monatomic hydrogen adsorbed on the (111) facet of Al3Sc terminated by both Al and Sc after uptake of 8.6 bromine adatoms per square nanometer, lateral cell area: 1.16 nm² by rev-vdW-DF2 => net Bader charge on the adsorbate -0.81 e, work function change on adsorption 0.02 eV, highest harmonic wavenumber of the adsorbate 1272 cm-1
elementary step NbBr5* → NbBr4* + Br* on the Br-precovered (6.5 per nm²) Si-terminated NbSi2(10-12) surface, lateral cell area: 1.53 nm² by rev-vdW-DF2 (remark: this method missed its lab check on clean surfaces' barriers; the surface itself rearranges; the barrier may be far too high, as the top wasn't joined to the reactant; no saddle, as the path falls straight to the products) => energy of the proposed path's top above the adsorbed reactant 0.50 eV